Task: estimate the BEEF-vdW result for neutral germanium on the silicon site (next to 4 Ge) in SnSiGe2 (Pm, no. 6) (32-atom cell, from the pure elements) (remark: doubtful: it includes the strain energy of another functional's geometry).
Answer: defect formation energy -0.07 eV

Task: estimate the hybrid DFT (HSE06) result for neutral hydrogen at an interstitial site in Ga2Rh2Ge (P-3m1, no. 164) (30-atom cell, from the pure elements) (remark: doubtful: it includes the strain energy of another functional's geometry).
Answer: defect formation energy 0.24 eV

Q: What does DFT (PBEsol) give for a neutral Sn vacancy (site 1 of 2) in SnGe7 (Pm) (32-atom cell, Ge-rich)?
A: The defect formation energy is 2.32 eV.

Q: What does DFT (r2SCAN) give for a neutral oxygen monovacancy (next to 2 Fe and 1 Zr) in ZrFe2O5 (Cmcm, no. 63) (48-atom cell, from the pure elements)?
A: The defect formation energy is 4.40 eV.